Calculated properties

transition-state theory on HSE06-D3(BJ)//r2SCAN+rVV10 predicts that HfCl4 adsorbed on a full inhibitor layer of pivalic acid (bound by tBuCOOH + OH* → C5H9O2* + H2O; 3.3 per nm²) on amorphous HfO$_2$ film surface with an areal OH density of 6.7/nm² (1.19 nm² cell) (remark: not checked against measurements; it binds more strongly between the inhibitors; one patch of a glass that a learned potential made; rates may be too high at low temperature; with estimated vibrations) has a decadic logarithm of the molecular desorption rate constant in s⁻¹ at 150 °C of 11.2, a decadic logarithm of the molecular desorption rate constant in s⁻¹ at 250 °C of 12.3 and a decadic logarithm of the molecular desorption rate constant in s⁻¹ at 350 °C of 12.9.
optB88-vdW//r2SCAN+rVV10 predicts that the reaction Hf(MeCp)2Me2 → Hf(MeCp)2Me* + Me* (Hf(MeCp)2Me2 = dimethylbis(methylcyclopentadienyl)hafnium) on bare TiN(100) slab (1.78 nm² cell) (remark: r2SCAN+rVV10 missed its lab check on barriers; from a constrained structure, not a true saddle; its electronic state is in doubt) has an activation energy from the adsorbed state of 1.20 eV and a TS energy relative to separated reactants of -0.01 eV.
ωB97M-V//r2SCAN+rVV10 predicts that the reaction RuCpEt(CO)2 → Ru(C5H5)Et(CO)* + CO (RuCpEt(CO)2 = dicarbonyl(cyclopentadienyl)(ethyl)ruthenium) at a full inhibitor layer of bis(dimethylamino)dimethylsilane (bound by SiMe2(NMe2)2 + H* → SiC4H12N* + C2H7N; 2.1 per nm²), less one molecule per cell, on amorphous SiO2 with 4.1 OH per nm² (1.45 nm² cell) (remark: not checked against measurements; a product has no bond to the surface, and might desorb; one patch of a glass that a learned potential made; the reference layer relaxed to a lower form; the slab has a lower form) has a reaction energy with the products still adsorbed, referenced to the separated reactants of 0.97 eV and an energy of the separated products relative to the separated reactants of 1.42 eV.
optB88-vdW//r2SCAN+rVV10 gives the reaction MoCl5 → MoCl4* + Cl* on clean ruthenium (10-10) surface (0.92 nm² cell) (remark: r2SCAN+rVV10 missed its lab check on barriers; its electronic state is in doubt; r2SCAN+rVV10's magnetism here may be an artefact) an activation energy from the adsorbed state of 0.21 eV and a TS energy relative to separated reactants of -6.58 eV.
optB88-vdW//r2SCAN+rVV10 gives trichloro(cyclopentadienyl)hafnium adsorbed on a full inhibitor layer of acetic acid (bound by AcOH → C2H3O2* + ½ H2; 6.7 per nm²) on clean copper (111) surface (1.48 nm² cell) (remark: not checked against measurements) a molecular ΔE$_{ads}$ (negative for binding) of -0.55 eV.
transition-state theory on rev-vdW-DF2//r2SCAN+rVV10 predicts that the reaction C9H13O3Si* + H2O → SiPh(OMe)3 + OH* at a full inhibitor layer of trimethoxy(phenyl)silane (bound by SiPh(OMe)3 → SiC9H13O3* + ½ H2; 1.3 per nm²) on clean tungsten (110) surface (1.48 nm² cell, gas at 10 Pa) (remark: r2SCAN+rVV10 missed its lab check on layers' densities and losses; a higher saddle may lie on the way; crowded by its periodic images; includes a rearrangement of the surface; some of the layer's molecules broke further as it was packed) has an E$_a$(from adsorbed state, 250 °C) in the Arrhenius rate law of 0.72 eV and a log10 of the rate constant from the adsorbed state in s⁻¹ at 250 °C of 5.7.